Formula, Symmetry, Case, Theory, Result
trigonal Mg2YAs2, P-3m1, -, r2SCAN+D3(BJ)+SOC, density of states within about 0.2 eV of the Fermi energy 0.317 states/eV per atom
tetragonal Ba2Pd4AuGe3, P-4m2, "neutral missing Ge atom (4-fold site), calculated in a cell of 30 atoms", DFT-LDA, density of states within about 0.4 eV of the Fermi energy 0.485 states/eV per atom